Computed values

Task: estimate the SCAN+rVV10 result for cubic OSc3W [Pm-3m] (on the lattice of Sc3NbO).
Answer: electronic density of states near the Fermi level (within about 0.2 eV) 0.590 states/eV per atom